Calculated properties

Formula & Space group & Theory & Result \\
\hline
MgRuAl11 & C2/m & DFT (r2SCAN) & mean Bader atomic volume of magnesium 7.2 Å^3; mean Bader atomic volume of ruthenium 37.2 Å^3; mean Bader atomic volume of aluminum 15.4 Å^3 \\
Rb3InP2 & P-1 & r²SCAN+rVV10 & mean Bader atomic volume of rubidium 31.0 Å^3; mean Bader atomic volume of indium 25.0 Å^3; mean Bader atomic volume of phosphorus 43.5 Å^3 \\